* LiCuGa2Se4 [I-42m], Te substituting for Se, 5% Te: DD-RSH-CAM theoretical widest gap near the Fermi level 2.015 eV, theoretical gap between filled and empty levels 2.015 eV
* Zn₂Cd₃S₂Se₃ [R3m, rhombohedral]: B1WC theoretical widest gap near the Fermi level 1.515 eV, theoretical gap between filled and empty levels 1.515 eV
* Zn₂Pb₃S₅ [Cm, monoclinic], Sb_S (site 3 of 5), substituted fraction x = 1/15: HSE theoretical widest gap near the Fermi level 0.953 eV, theoretical gap between filled and empty levels 0.000 eV, largest spin moment on one atom 0.266 μB
* Fr2TlAlF6 [Fm-3m]: RS-DDH theoretical widest gap near the Fermi level 8.372 eV, theoretical gap between filled and empty levels 8.372 eV
* Sr6ZrO8 [Fm-3m], P substituting for O (6-fold site), 12.5% P: DD-RSH-CAM theoretical widest gap near the Fermi level 2.520 eV, net spin moment of the cell 1 μB, largest spin moment on one atom 0.360 μB
* Ni2SiO4 [Fd-3m]: LDA theoretical widest gap near the Fermi level 0.432 eV, theoretical gap between filled and empty levels 0.432 eV
* AlIn₃N₄ [Amm2, orthorhombic], neutral Oᵢ, supercell of 32 atoms: GGA-PBEsol theoretical widest gap near the Fermi level 0.291 eV, theoretical gap between filled and empty levels 0.291 eV
* ZrO₂ [Pca2₁, orthorhombic], Cu_Zr, substituted fraction x = 1/8: r²SCAN theoretical widest gap near the Fermi level 3.280 eV, theoretical gap between filled and empty levels 0.544 eV; vs observed: undoped ZrO2 (phase not stated): band gap = 5.8 eV (indirect)